{"formula": "CdLaAu₂Zn₂", "sg": "P3̄m1", "case": "+2.25% uniaxial deformation along [112̄0]", "xc": "HSE06", "theoretical band-gap energy [eV]": 0.00}